DFT results

With r2SCAN with semicore states, we obtain for an In atom (bonded to 5 O at 2.06 to 2.31 Å) in amorphous In-Ga-Zn-O (In:Ga:Zn = 2:1:1) (defect-free, melt-quenched sample 1) (remark: such values missed their lab check, which had only other elements; a learned potential made the glass) a quadrupole coupling C_Q of ¹¹⁵In of -175 MHz.
With r2SCAN+rVV10, we obtain for the reaction SiH3CH3(g) → SiH2CH3* + H* (dissociative adsorption; SiH2CH3 goes to the Ge atom and H to the Si atom) at the two atoms of one dimer (bare Si and bare Ge) on clean Si(001)-2x1 (2.36 nm² slab cell) a Si-Ge distance at the transition state (a bond that the reaction forms) of 2.77 Å, a H-Si distance at the transition state (a bond that the reaction forms) of 1.57 Å, a Si-H distance at the transition state (a bond that the reaction breaks) of 1.83 Å and a lower bound on the transition state's imaginary frequency of 205 cm-1.
With HSE, we obtain for Ni on Ga's site in beta-Ga2O3 in C2/m (charge 0, spin 1/2, on the Ga site with 6 O at a mean 2.00 Å, about C1 symmetry, nucleus: O with 2 Ga at 1.81 to 1.90 Å and 1 Ni at 2.03 Å, 2.03 Å from the atom with the most spin) a principal ¹⁷O hyperfine value (smallest in size) of -49.0 MHz, a principal ¹⁷O hyperfine value (middle in size) of -49.1 MHz, a principal ¹⁷O hyperfine value (largest in size) of -97.1 MHz and a core-polarization part of the isotropic ¹⁷O hyperfine coupling of 12.3 MHz.
With PBE0-D3(BJ)//ωB97X-D3(BJ), we obtain for the gas-phase dissociative electron attachment e⁻ + WF2 → WF + F⁻ (remark: not checked against measurements; a ground state's spin is unsure) a thermochemical threshold energy at 0 K of 2.80 eV.
With HSE06 ΔSCF on r2SCAN+rVV10 geometries, we obtain for a surface Ga atom (bonded to 4 O, and to N of the adsorbate; 1.0 Å below the adsorbate-free surface's top heavy atom) beside the adsorbed product of the step O-H* + Hf(NMe2)4 → O-Hf(NMe2)3* + HNMe2 on non-crystalline InGaZnO4 carrying 6.9 OH per nm² of surface (coverage = 0.86/nm2) (remark: its lab check passed, but had no case like this; one small patch, and a learned potential made the glass; the surface is metastable, as it has a lower form; the product may have lower forms) a core-level Ga 2p3/2 binding-energy shift (relative to the substrate's own line) of 0.17 eV.
With transition-state theory on optB88-vdW//r2SCAN+rVV10, we obtain for bis(ethylcyclopentadienyl)ruthenium adsorbed on a full inhibitor layer of dichlorodimethylsilane (bound by SiMe2Cl2 + H* → SiC2H6Cl* + HCl; 2.8 per nm²), less one molecule per cell, on non-crystalline SiO2 with 4.1 surface OH groups per square nanometer (lateral cell area: 1.45 nm²) (remark: not checked against measurements; one patch of a glass that a learned potential made; the slab has a lower form; with estimated vibrations) a Arrhenius activation energy of molecular desorption (250 °C) of 1.04 eV, a log10 of the rate constant of molecular desorption in s⁻¹ (150 °C) of 5.8, a log10 of the rate constant of molecular desorption in s⁻¹ (250 °C) of 8.2 and a log10 of the rate constant of molecular desorption in s⁻¹ (350 °C) of 9.8.
Calculations on an isolated neutral Cr–I atom pair (unrestricted formalism, lowest electronic state obtained) with scalar-relativistic MP2 (remark: unlike r2SCAN's) yield a net number of unpaired spins (1 Å apart) of 1 and a net number of unpaired spins (1.1 Å apart) of 1.
Calculations on the gas-phase dissociation YCl → Y + Cl with r2SCAN-D4//ωB97X-D3(BJ) (remark: not checked against measurements; an atom's spin-orbit lowering may be too small) yield a bond dissociation energy at 0 K of 4.99 eV.
With r2SCAN on r2SCAN+rVV10 geometries, we obtain for intact adsorbed MeOH on Ru(0001) with one hcp-bound O atom per four top-layer Ru atoms (2×2 periodicity) (coverage = 0.99/nm2) a work function with the adsorbate of 4.42 eV.
Calculations on the aqueous conversion of [ReO2(O2)(OH)(H2O)] (roughly octahedral, singlet, ligand bound by 2 O) to [ReO3(HO2)(H2O)] (trigonal bipyramidal, singlet, ligand bound by 1 O, protonated at O) (balanced by liquid water; ligand, in any protonation state: peroxide) with ωB97M-V/SMD//B3LYP-D4 with no outer waters (remark: not checked against measurements) yield a standard Gibbs energy change at 25 °C of 10.7 kJ/mol.
With RPBE//rev-vdW-DF2, we obtain for the C54-TiSi2(111) surface step SiH4(a) → SiH3(a) + H(a) (Si-terminated, 4.4 CH3CH(CH3)O/nm² preadsorbed) (simulation cell of 1.36 nm² in the surface plane) (remark: the surface itself rearranges; the layer rearranges into a lower form than its reference; an adsorbed state may be short-lived; it may split as it lands; the layer has a lower arrangement that the search missed; counts from the reactant's rearranged layer; the top may be too high, as its layer is in a higher form than the reactant's; the search may have missed a lower arrangement of the layer) an activation barrier from the adsorbed reactant of 1.51 eV.
Calculations on the initial uptake of HfCl4 after the inhibitor 3-hexyne (100 Pa; a layer with a one-molecule gap in each cell wherever it stays) on bare W(110) versus amorphous Si3N4 with 4.3 NH2 and 4.3 NH per nm² (precursor at 10 Pa) with transition-state theory on optB88-vdW//r2SCAN+rVV10 (no better than guessing on published processes) (remark: r2SCAN+rVV10 missed its lab check on sticking probabilities; first steps on ideal surfaces, not a film's selectivity; one patch of a glass that a learned potential made; the limits are for a further step that takes 1 s or no time; the slab has a lower form; this approach missed its lab check on selectivity; uptake on Si3N4 may be too high; uptake on W(110) is rough) yield a lower limit of log10 of the uptake rate on W(110) over that on Si3N4 (250 °C) of -2.4, a lower limit of log10 of the uptake rate on W(110) over that on Si3N4 (350 °C) of -4.8, a upper limit of log10 of the uptake rate on W(110) over that on Si3N4 (250 °C) of -1.3 and a upper limit of log10 of the uptake rate on W(110) over that on Si3N4 (350 °C) of -1.7.
With transition-state theory on HSE06-D3(BJ)//r2SCAN+rVV10, we obtain for tricarbonyl(trimethylenemethane)ruthenium adsorbed on a full inhibitor layer of bis(dimethylamino)dimethylsilane (bound by SiMe2(NMe2)2 + H* → SiC4H12N* + C2H7N; 2.3 per nm²) on hydroxylated ZrO2(-111) in the monoclinic phase, with 4.5 bridging OH/nm² (in-plane cell area 1.33 nm², pressure of the gas 10 Pa) (remark: not checked against measurements; the reference layer relaxed to a lower form; with estimated vibrations) a log10 of the equilibrium fractional coverage by the intact molecule, ignoring reactions (250 °C) of -10.4.
Calculations on the reaction Si-H* + Hf(MeCp)2Me2 → Si-Me* + HfH(MeCp)2Me (Hf(MeCp)2Me2 = dimethylbis(methylcyclopentadienyl)hafnium) on Si(100)-(2×1), with one H on each dimer atom (1.18 nm² cell) with r2SCAN+rVV10 yield a length of the new Si-C bond in the product of 1.89 Å.
Calculations on the H(i)-Nb(Hf) complex in monoclinic hafnium oxide (charge +1, C1 symmetry, local vibrational mode: the highest of 2, mainly a stretch of O-H) with RPBE at r2SCAN's lattice yield a harmonic wavenumber of 3364 cm-1.
With r²SCAN, we obtain for the C(i)-Si(C) complex in 4H-silicon carbide (4H polytype, charge 0, C1 symmetry, local vibrational mode: the highest of 3, mainly a stretch of C-C) an isotope shift of the harmonic wavenumber (¹³C in place of ¹²C at the defect's C) of -29.9 cm-1 and an isotope shift of the harmonic wavenumber (¹³C in place of ¹²C at a C 1.48 Å from the defect's C) of -14.8 cm-1.